ZrAuAl (space group F-43m) (temperature: 900, bands: hse06, carriers: holes, doping: 19) was studied in phonons at Γ and the response to a field (r2SCAN), where its static permittivity, as AMSET was given it equals 22.8 and its polar phonon's effective energy equals 26 meV. Within perturbation theory (r2SCAN), rhombohedral YBi3Te6 (space group R-3m) (temperature: 900, bands: hse06, carriers: holes, doping: 19) is found to have an electronic permittivity, as AMSET was given it of 15.8. hexagonal Tl3TaS2 (space group P-6m2) was studied in r2SCAN+rVV10, where its ratio of the second-greatest to the greatest of the three principal plasma energies equals 1, its share of sunlight that a flat surface absorbs equals 35 %, its transmittance of daylight through a film 10 nm thick equals 49 %, its plasmonic quality −ε1/ε2 at 633 nm equals 1.08, its reflectance at 633 nm equals 60 % and its contrast of the reflectance between polarisations at 633 nm equals 45 points. Within r2SCAN+U, monoclinic Li2PbNiO4 (space group P2/c) is found to have a density of 6.88 g/cm³ and an energy above competing phases of 3 meV/atom. monoclinic CsCuZnTiSe4 (space group Pc) (start: r²SCAN) was studied in GW (G0W0@r2SCAN), where its calculated band gap equals 2.8 eV. monoclinic CuAu3Ga2Al2Te8 (space group P2/m) was studied in DFT-r2SCAN, where its calculated band gap equals 0.8 eV. cubic Nb3SiO6F6 (space group Im-3m) was studied in r2SCAN, from the Fermi surface, where its mean plasma frequency equals 2.69 eV. Within DFT-r2SCAN, orthorhombic YB2C2 (space group Pbam) is found to have a formation energy of -0.5 eV per atom.